(001)-oriented polar orthorhombic Hf0.5Zr0.5O2 (space group Pca2_1) between short-circuited titanium-terminated TiN(111) electrodes, 8 cation planes thick, ordered alloy, rock-salt TiN strained to the film, abrupt single-domain model, polarization relative to cubic fluorite, 1/6 O removed per outermost cation at the top interface, polarized away from the top interface by r2SCAN+rVV10 (remark: not checked against measurements; the film became distorted at an interface) -> E_⊥ in the film (normal to the film plane, negative if opposing P) -3.0 MV/cm